DFT results

ordered Hf₀.₅Zr₀.₅O₂ in Pc, nearest-neighbor Hᵢ–W_Hf pair, polar orthorhombic phase, Hf and Zr in alternate (001) planes, charge -2, spin 1/2, about C1 symmetry, nucleus: Zr with 7 O at 2.05 to 2.22 Å, 3.44 Å from the atom with the most spin
functional: PBEsol on HSE06 geometries
remark: not checked against measurements
⁹¹Zr quadrupole coupling constant C_Q: -14.7 MHz

monoclinic ZrO2 in P21/c, Ti on Zr's site next to interstitial F, charge -2, spin 1/2, about C1 symmetry, nucleus: Zr with 7 O at 2.08 to 2.25 Å, 3.39 Å from the atom with the most spin
functional: DD-PBE0 on HSE06 geometries
remark: not checked against measurements
⁹¹Zr quadrupole coupling constant C_Q: -23.5 MHz

alpha-alumina, nearest-neighbor Zr_Al–Y_Al pair, charge 0, spin 1/2, about C3 symmetry, nucleus: Zr with 6 O at 2.05 to 2.16 Å, part of the defect and with the most spin
functional: r2SCAN on HSE06 geometries
remark: not checked against measurements
⁹¹Zr quadrupole coupling constant C_Q: -0.55 MHz

zirconium silicate (ZrSiO₄) in I4₁/amd, nearest-neighbor Y_Zr–La_Zr pair, charge 0, spin 1, about C1 symmetry, nucleus: Zr with 8 O at 2.05 to 2.30 Å, 2.12 Å from the atom with the most spin
functional: r2SCAN on HSE06 geometries
remark: the defect's images may have set the spin's place
⁹¹Zr quadrupole coupling constant C_Q: -24.1 MHz
spin density integrated over the atom's Voronoi cell: -0.012 electrons

polar orthorhombic hafnium oxide in Pca2₁, nearest-neighbor Zr_Hf–Y_Hf pair, charge 0, spin 1/2, about C1 symmetry, nucleus: Zr with 7 O at 2.04 to 2.25 Å, part of the defect, 4.38 Å from the atom with the most spin
functional: r2SCAN on HSE06 geometries
remark: the electron may be partly the host's own; the sign means little, as η is near 1
⁹¹Zr quadrupole coupling constant C_Q: -16.7 MHz

α-quartz silica in P3₂21, nearest-neighbor Zr_Si–Zr_Si pair, charge +1, spin 1/2, about C1 symmetry, nucleus: Zr with 6 O at 1.90 to 2.83 Å, part of the defect, 2.17 Å from the atom with the most spin
functional: HSE06
⁹¹Zr quadrupole coupling constant C_Q: -62.9 MHz
η_EFG: 0.52
spin density integrated over the atom's Voronoi cell: -0.021 electrons
atomic s spin population ρ_s (PAW sphere): -0.004 electrons
p-orbital spin population in the atom's PAW sphere: -0.001 electrons
atomic d spin population ρ_d (PAW sphere): -0.016 electrons